| crystal | space group | system | method | remark | result |
|---|---|---|---|---|---|
| hexagonal BN | - | C-O pair (CB–ON), at the measured lattice, charge 0, Cs symmetry, atom: the defect's C, with 2 N as neighbours | RPBE | - | Einstein frequency along the stiffest axis (all other atoms fixed) 884 cm^-1 |
| ScAl | Pm-3m, cubic | vacancy-mediated vanadium diffusion, occupying the Sc lattice site, associated with a missing Sc atom | RPBE on r²SCAN geometries | not checked against measurements; the whole cell distorts, so it may depend on the cell's size; an upper bound; activation energies built on it missed their lab check | 3D migration barrier 1.33 eV; energy of the highest solute–vacancy exchange transition state above the lowest-energy solute–vacancy pair 1.32 eV |
| elementary step Zn(C2H5)2* → Zn(C2H5)* + C2H5* on Ir(111) at an Cl precoverage of 6.8 nm⁻² | - | simulation cell of 1.03 nm² in the surface plane | r²SCAN+rVV10//rev-vdW-DF2 | the same calculation in rev-vdW-DF2 missed its lab check on clean surfaces' barriers; an adsorbed state may be short-lived; it may split as it lands; the saddle is mainly another motion than the bond's breaking; the top lies below the separated reactants or products | activation barrier relative to the adsorbed reactant -0.03 eV |
| α-cristobalite SiO2(101) with 4.9 single silanols per nm² | - | band of the Si-O stretch of OH bonded to Si (mixed with the motion of the slab's own bonds; 4 modes per cell) at the reacting site after the step B-O-H* + HfCl4 → B-O-HfCl3* + HCl (earlier: BCl3 binds at O-H and loses Cl as HCl, then H2O replaces the grafted group's Cl with OH, releasing HCl (twice)), 1.6 nm² cell | DFT (PBEsol) | such values missed their lab check in r2SCAN+rVV10; the product may have lower forms | intensity-weighted band centre (harmonic) 947 cm^-1 |
| SiBrN(CH3)2* → SiN(CH3)2* + Br* elementary reaction on Si-terminated ZrSi2 ((021) facet, axes c < a < b) | - | - | harmonic transition-state theory on r²SCAN+rVV10//rev-vdW-DF2 | the same calculation in rev-vdW-DF2 missed its lab check on barriers; the barrier may be too low, as DFT didn't follow the whole path | log10(kf/s⁻¹) at 200 °C 10.1; log10(kf/s⁻¹) at 300 °C 10.5; log10(kf/s⁻¹) at 400 °C 10.8; common logarithm of the rate constant of the back reaction in s⁻¹ per site, at 300 °C and unit coverages 2.5 |
| fluorinated (-111) facet of m-ZrO2 carrying 18.0 F per square nanometre | - | top Zr atom (originally bonded to 6 F; already out on the surface, 6.4 Å from its lattice site) carrying 2 H (the surface has 2 F fewer), 1.33 nm² cell of a rebuilt version of the surface | r²SCAN+rVV10 | includes a rearrangement of the surface; the surface has many rebuilt forms, and lower ones may exist; the surface is metastable, as it has a lower form | Bader charge q of the zirconium atom 2.69 e; Q_Bader(ligands, total) -1.12 e; outward atomic displacement of Zr -2.78 Å; d_min(Zr–surface) 2.03 Å; number of surface atoms still bonded to the Zr atom 5 |
| 2H-MoS2 | - | substitutional C on the S site (CS), net spin moment: 0 μB for charge 0, 1 μB for charge -1 | r2SCAN meta-GGA | such energies were too low in their lab check | vertical emission energy for recombination of a conduction band electron with the defect in charge state 0 0.51 eV; vertical photoionization energy for electron emission from charge state -1 0.69 eV; vertical emission energy for recombination of a valence band hole with the defect in charge state -1 0.30 eV; vertical absorption energy for exciting a valence band electron to the defect at charge 0 0.48 eV |
| reaction 2 Ti(C6H6)2(g) + 1/2 Si2Cl6(g) → TiSi(s) + TiCl3(g) + 2 C6H6(g) + 6 C2H2(g) | - | - | CCSD(T) with measured sublimation enthalpies and rev-vdW-DF2's formation energy of the solid | - | 298 K reaction enthalpy 10.89 eV |
| single Co adatom on the Mo(110) surface alloy with 25 at.% Ag in the outermost layer | - | - | transition-state theory on PBEsol with r²SCAN+rVV10's prefactor | not checked against measurements; functionals disagree on its spin; the added element's arrangement is assumed | hopping rate per path in the easiest direction at 25 °C 1.4e-09 s⁻¹; hopping rate per path in the easiest direction at 100 °C 2.8e-05 s⁻¹; hopping rate per path in the easiest direction at 250 °C 2.2 s⁻¹; hopping rate per path in the easiest direction at 400 °C 1200 s⁻¹ |
| Si-I | - | Be substitutional (BeSi), charge -1, spin 1/2, about Cs symmetry, nucleus: Si with 1 Be at 2.33 Å and 3 Si at 2.35 to 2.36 Å, with the most spin | HSE06 hybrid DFT | probably depends on the cell's size; the isotropic part lacks core polarization | ²⁹Si HFC Axx (principal value of smallest magnitude) -68.1 MHz; intermediate-magnitude principal value of the ²⁹Si hyperfine tensor -68.5 MHz; largest-magnitude principal value of the ²⁹Si hyperfine tensor -153 MHz |
| monoclinic HfO2 | P2_1/c, monoclinic | In-Sn pair (InHf–SnHf), charge 0, spin 1/2, about C1 symmetry, nucleus: O with 3 Hf at 2.03 to 2.16 Å, 2.77 Å from the atom with the most spin | PBEsol on HSE06 geometries | a lower, rearranged state exists | ¹⁷O isotropic hyperfine coupling constant -4.65 MHz; ¹⁷O dipolar hyperfine coupling T (A∥ = a_iso + 2T) -11.8 MHz; ¹⁷O quadrupole coupling constant -1.24 MHz; spin-up minus spin-down electron count in the atom's Voronoi cell 0.075 electrons |
| amorphous phase of InGaZnO4 (270 K/ps quench) | - | O atom (bonded to 2 In and 2 Ga; 3.29 Å from the defect) at an O vacancy holding one H (charge -1; as H on metal; the missing O was bonded to 1 In, 1 Ga and 2 Zn; nearest metals Ga at 1.7 Å, Zn at 1.9 Å, In at 2.1 Å, Zn at 2.2 Å and Zn at 3.4 Å) | LAK on r²SCAN geometries | such values missed their lab check; a learned potential made the glass; metals trap two of the electrons, and in HSE06 such forms are almost never as stable as charge +1 | NQCC C_Q for ¹⁷O 2.41 MHz |